DFT results

r2SCAN meta-GGA predicts that Al-doped Σ9 (221)[1-10] symmetric tilt grain boundary of fcc Ir (one solute per 0.89 nm² of boundary area) (remark: only its sign was checked against measurements) has a change in ideal work of separation per segregant atom, Rice-Wang thermodynamic model, segregant at its most favourable site on either fracture surface (negative if embrittling) of -0.64 eV and a work of separation with solute minus that without, per area (solute at the most stable site of either fracture surface) of -0.12 J m⁻².

r2SCAN+rVV10 predicts that the reaction Si-Si + NH3 → Si-NH2 + H-Si of one molecule with one Si-Si bond in amorphous SiOₓ with x = 1.5 (modelled as Si44O66) (at one 2.33 Å bond picked as typical, with the attacked Si bonded to 3 O and 1 Si, and the leaving Si to 1 O and 3 Si at angles of 104°, 108° and 114° to the bond) (remark: the glass is a bond-switching model; other bonds change too; the highest of 2 saddles) has a ΔE_ZPE at the TS (vs. free gas + empty glass) of -0.04 eV.